First-principles data

Ga3InTeSe3 in R3m, no. 160 by r²SCAN+rVV10 → calculated EP at the smallest direct gap 2.49 eV
Cd2BiHoO6 in R3, no. 146, gap: HSE06, wavelength: 589, thickness: 500 by GGA-PBE (remark: 4f levels left out) → calculated EP at the smallest direct gap 0.05 eV
3R-copper aluminum dioxide by r²SCAN → calculated EP at the smallest direct gap 3.05 eV
β-zirconium nitride iodide by r²SCAN+D4 → calculated EP at the smallest direct gap 0.00 eV, calculated absorption onset offset E_onset − Eg 1.33 eV
SrCaSi in Pnma, gap: HSE06, wavelength: 589, thickness: 500 by r²SCAN → calculated EP at the smallest direct gap 2.05 eV
Ti2BaNa2N4 in I4_1/acd, no. 142 by r²SCAN → calculated EP at the smallest direct gap 0.00 eV
AuRbS in Cmcm, no. 63, gap: HSE06, wavelength: 589, thickness: 500 by r²SCAN → calculated EP at the smallest direct gap 0.31 eV
CsNbS2 in P63/mmc by r²SCAN+rVV10 → calculated EP at the smallest direct gap 2.63 eV
PtLa6Br10 in P-1, no. 2 by r²SCAN+rVV10 → calculated EP at the smallest direct gap 0.13 eV
HfTi2Se2S4 in Cm, gap: HSE06, wavelength: 1350, thickness: 500 by r²SCAN+D4 → calculated EP at the smallest direct gap 0.10 eV
ZrHg3Te2Br6 in R-3m, no. 166 by r²SCAN+rVV10 → calculated EP at the smallest direct gap 0.05 eV
Ba(N3)Cl in P21/m, gap: HSE06, wavelength: 589, thickness: 500 by r²SCAN → calculated EP at the smallest direct gap 1.20 eV